Simulation summary

Calculations on neutral V_C (next to 2 Hf and 4 Nb) in Nb5HfC4 [#2] (30-atom supercell, referenced to the pure elements) with r2SCAN-L (remark: doubtful: it includes the strain energy of another functional's geometry) yield an E_f of 1.93 eV.

With rev-vdW-DF2, we obtain for a neutral N interstitial in rock-salt ScN [Fm-3m] (32-atom cell, Sc-rich) (remark: doubtful: it includes the strain energy of another functional's geometry) an E_f of 8.06 eV.

Calculations on a neutral Ru vacancy in RuPtO4 [I41md] (24-atom cell, from the pure elements) with PBEsol yield an E_f of 4.33 eV.

Calculations on a neutral Hg vacancy in Rb2PdHg2Cl8 [C2/m] (26-atom cell, from the pure elements) with PBEsol yield an E_f of 1.31 eV.